polar orthorhombic HfO₂(111) thin film (space group Pca2_1) with vanadium (111) top and bottom electrodes shorted together, 6 cation planes thick, bcc V strained to fit the film, abrupt single-domain model, polarization counted from cubic fluorite, at the interface that the polarization points toward by r2SCAN+rVV10 (remark: not checked against measurements; an electrode reconstructed) -> areal density of O(film)–V(electrode) contacts 11.1 per nm², shortest O(film)–V(electrode) distance 1.89 Å, average contact length d_avg from oxygen in the film to vanadium in the electrode 2.01 Å, areal density of Hf(film)–V(electrode) contacts 40.1 per nm², shortest Hf(film)–V(electrode) distance 2.76 Å, average contact length d_avg from hafnium in the film to vanadium in the electrode 3.39 Å